First-principles data

HISS run on near-interface H interstitial at Al2SiO5 on GaN(0001), 2.4 Å into the GaN from interface 2, the N face, (000-1), of GaN against Al2SiO5, bonded to 1 Ga + 1 N at charge +1, bonded to 2 Ga at charge -1 (remark: one site in one model; a metastable level in HSE06; the same calculation in HSE06 missed its lab check) finished: 0/-1 CTL relative to the GaN VBM = 2.22 eV
HISS run on Ga vacancy near the interface of SiO2 on the polar faces of GaN, in GaN, 0.6 Å from interface 1 (GaN (0001), Ga face, against SiO2), 3 N + 1 O neighbours (remark: one site in one model; includes a wider rearrangement of the stack; the same calculation in HSE06 missed its lab check) finished: +1/-2 CTL relative to the GaN VBM = 3.08 eV